tetragonal CoPd₄Pt₄ (I4/mmm, no. 139) was studied in r²SCAN, where its shear elastic modulus equals 76.8 GPa, its elastic modulus equals 206 GPa, its Poisson's ratio equals 0.34, its ρ_calc equals 15.8 g/cc, its bulk modulus of elasticity equals 217 GPa and its elastic anisotropy index Aᵁ equals 0.74.

Within r2SCAN+rVV10, triclinic C₁₂H₁₂N₁₀O₁₀S₂Zn (P1̄, no. 2) is found to have a ΔHf of -0.2 eV per atom.

orthorhombic MnPd₂Zn (Pmmm, no. 47) was studied in r²SCAN, where its elastic stiffness C11 equals 238 GPa, its elastic stiffness C12 equals 130 GPa, its elastic stiffness C13 equals 78.5 GPa, its elastic stiffness C22 equals 195 GPa, its elastic stiffness C23 equals 134 GPa and its elastic stiffness C33 equals 238 GPa.

triclinic Li₃Cu₂W₄O₁₆ (P1, no. 1) was studied in r²SCAN, where its mean net atomic charge of Li from Bader analysis equals 0.91 e, its mean net atomic charge of Cu from Bader analysis equals 1.38 e, its mean net atomic charge of W from Bader analysis equals 3.09 e and its mean net atomic charge of O from Bader analysis equals -1.12 e.

trigonal As₂Se₃ (P3̄1c, no. 163) was studied in r2SCAN+rVV10, where its reflectivity at 450 nm equals 59 %, its reflectivity at 550 nm equals 60 %, its reflectivity at 633 nm equals 56 % and its reflectivity at 650 nm equals 55 %.

orthorhombic AgZnSb (Aem2, no. 39) was studied in r²SCAN, where its σ_abs/V for a small spherical nanoparticle in water at λ = 400–700 nm equals 8.4 μm²/μm³ and its σ_abs/V for a small spherical nanoparticle in water at λ = 700–1350 nm equals 1.9 μm²/μm³.

Within r2SCAN+rVV10, monoclinic Na₂Sc₂NpSe₆ (C2/m, no. 12) is found to have a ΔHf of -1.8 eV per atom.

orthorhombic Ca₃CrN₄ (Pmn2₁, no. 31) was studied in r2SCAN + spin-orbit coupling, where its SOC-induced valence-band spin splitting equals 4 meV and its conduction-band spin splitting equals 0.00 meV.

Within r²SCAN, B2 NiAl (Pm3̄m, no. 221) (remark: metallic, and in good metals electrons carry most of the heat) is found to have an electronic part of the thermal conductivity at room temperature derived from the electrical resistivity via the W–F law of 130 W/(m·K), a bulk/shear modulus ratio of 2.11, a longitudinal sound velocity of 6.92 km/s, a shear-wave speed cs of 3.73 km/s, an average speed of sound of 4.16 km/s, a Debye temperature TD of 546 K and a κL,min of 1.5 W/(m·K).

Within r²SCAN, tetragonal Sr₂Ir₃InGa₄ (P4̄m2, no. 115) is found to have a width of the hyperbolic region of 0.00 eV and an average interband contribution to Im(ε) in the 800–2500 nm range of 41.

cubic MnN (F4̄3m, no. 216) was studied in r²SCAN, where its average volume per atom equals 11 Å³ per atom.

Within r²SCAN, monoclinic Y₆SbP₂S₃ (C2/m, no. 12) is found to have an average atomic basin volume of yttrium from Bader analysis of 15.6 Å^3, an average atomic basin volume of antimony from Bader analysis of 37.2 Å^3, an average atomic basin volume of phosphorus from Bader analysis of 30.8 Å^3 and an average atomic basin volume of sulfur from Bader analysis of 28.9 Å^3.

Within r2SCAN+rVV10, monoclinic Na₂Tl₂P₂S₆ (C2/m, no. 12) is found to have an elastic stiffness C46 of -0.1 GPa.

rhombohedral PbTiF₆ (R3̄m, no. 166) was studied in r²SCAN, where its energy spacing of the two uppermost valence bands equals 0.29 eV.

Zr5Ge2Sb (I4/mcm) was studied in r²SCAN, where its average atomic basin volume of zirconium from Bader analysis equals 17.5 Å^3, its average atomic basin volume of germanium from Bader analysis equals 23.1 Å^3 and its average atomic basin volume of antimony from Bader analysis equals 31.1 Å^3.

Mg2NbPd9 (P4/mmm) was studied in r²SCAN, where its dNN(Nb–Pd) equals 2.74 Å, its dNN(Pd–Pd) equals 2.74 Å and its dNN(Mg–Pd) equals 2.76 Å.